Calculated properties

rhombohedral V2Sc3MgLiN6 (R3m, No. 160) by r²SCAN -> bulk modulus 193 GPa
triclinic Cr2Re4O16(O2)·12H2O (P-1, No. 2) by r2SCAN+rVV10 -> density ρ 3.47 g/cc, cohesive energy (E_coh) 4.35 eV atom⁻¹
MgGeO3 perovskite (Pnma, No. 62) by r²SCAN -> density ρ 4.99 g/cc, energy relative to competing phases 185 meV atom⁻¹, cohesive energy (E_coh) 4.99 eV atom⁻¹; vs experimental value: MgGeO3 (ilmenite, R-3): density 4.97 g/cm³
monoclinic Al2CaS4 (Pc, No. 7) by r2SCANh -> ΔEf -1.61 eV atom⁻¹
tetragonal FeN (P42/mmc, No. 131) by r²SCAN -> density ρ 5.37 g/cc, cohesive energy (E_coh) 4.75 eV atom⁻¹
InGe3N3 (Pm) by r²SCAN -> V/N 15.5 Å³/atom
monoclinic MnCo2ZnO4 (Pm, No. 6) by r2SCAN+U -> spin-spiral twist rate q 271 ° per nm, spin-spiral period length 2π/q 13 Å, angle away from parallel or antiparallel alignment for the spiral's nearest rotating spins 89 °
rhombohedral Be2CoB2O6 (R-3, No. 148) by r2SCAN+U+rVV10 -> bulk modulus 89 GPa